wurtzite AlN with Li on 16.7% of the cation sites and P on 16.7% of the cation sites, stress-free, one quasi-random Al32Li8P8N48 cell, lowest unconstrained path found for polarization reversal in 48 formula units / r2SCAN+rVV10 (remark: the saddle is unconfirmed) / V_TS per cation 20.47 Å3 / ratio of lattice constants c/a at the transition state 1.586 / calculated band gap E_g (at the transition state) 1.50 eV
B1-phase ZnO with Na occupying 25% and Sc occupying 25% of cation sites, stress-free, one quasi-random Zn24Na12Sc12O48 cell / r2SCAN+rVV10 / volume per cation site 20.88 Å3
FE o-phase HfO2 (Pca2_1) containing clusters of adjacent substitutional La atoms (12.5% of cations) and compensating O vacancies (3.12% of O sites), stress-free, Hf28La4O62 cell, uniform polarization reversal through the tetragonal structure / r2SCAN+rVV10 (remark: the polar phase is strongly distorted) / V_TS per cation 34.48 Å3 / calculated band gap E_g (at the transition state) 4.60 eV
polar orthorhombic (Pca21) ZrO2 with Ti on 12.5% of the cation sites, (001) film at -2% biaxial strain, one quasi-random Zr28Ti4O64 cell, uniform polarization reversal with the polar and spacer layers swapping roles / r2SCAN+rVV10 / V_TS per cation 32.44 Å3 / calculated band gap E_g (at the transition state) 3.45 eV
Pca2_1 Hf0.5Zr0.5O2:(La,Gd) with 3.12% La and 3.12% Gd on the cation sublattice and 1.56% charge-compensating V_O on the O sublattice, stress-free, one quasi-random Hf15Zr15LaGdO63 cell, uniform polarization reversal through the tetragonal structure / r2SCAN+rVV10 (remark: 4f levels left out) / V_TS per cation 34.07 Å3 / calculated band gap E_g (at the transition state) 4.04 eV
polar orthorhombic (Pca21) ZrO2 with Nd on 6.25% of the cation sites and compensating vacancies on 1.56% of the O sites, (111) film at +2% biaxial strain, one quasi-random Zr30Nd2O63 cell / r2SCAN+rVV10 / volume per cation site 35.20 Å3 / mean polar shift of the anions from ideal fluorite positions 0.245 Å / mean biaxial stress (tension positive) 5.7 GPa
polar orthorhombic (Pca21) ZrO2 with N on 1.56% of the anion sites and H on 1.56% of the anion sites, stress-free, Zr32O62NH cell, lowest unconstrained path found for polarization reversal in 32 formula units / r2SCAN+rVV10 / V_TS per cation 33.97 Å3 / calculated band gap E_g (at the transition state) 4.19 eV
polar orthorhombic Hf0.5Zr0.5O2 (space group Pca2_1) with 6.25% of the cations replaced by Mg and 12.5% by Ta, stress-free, one quasi-random Hf13Zr13Ta4Mg2O64 cell / r2SCAN+rVV10 / volume per cation site 33.06 Å3 / mean polar shift of the anions from ideal fluorite positions 0.275 Å
antipolar orthorhombic (Pbca) HfO2 doped with 12.5 cat.% Al, charge-compensated by oxygen vacancies on 3.12% of the O sites, clamped to the polar phase's (001) plane at +2% biaxial strain, in its own lowest orientation, one quasi-random Hf28Al4O62 cell / r2SCAN+rVV10 / volume per cation site 33.01 Å3 / mean biaxial stress (tension positive) 8.8 GPa
Zn0.67Mg0.33O (wurtzite), Si content 2.08% of cation sites, compensating cation vacancies 2.08% of cation sites, stress-free, one quasi-random Zn30Mg16SiO48 cell, uniform polarization reversal through the layered hexagonal structure / r2SCAN+rVV10 / V_TS per cation 22.43 Å3 / ratio of lattice constants c/a at the transition state 1.329 / calculated band gap E_g (at the transition state) 1.73 eV
antipolar orthorhombic (Pbca) ZrO2 doped with 6.25 cat.% Tb, charge-compensated by oxygen vacancies on 1.56% of the O sites, stress-free, one quasi-random Zr30Tb2O63 cell / r2SCAN+rVV10 / volume per cation site 34.07 Å3
polar orthorhombic (Pca21) ZrO2 with Al on 6.25% of the cation sites and Ta on 6.25% of the cation sites, (001) film at -2% biaxial strain, one quasi-random Zr28Al2Ta2O64 cell, lowest unconstrained path found for polarization reversal in 32 formula units / r2SCAN+rVV10 / V_TS per cation 32.59 Å3 / calculated band gap E_g (at the transition state) 4.11 eV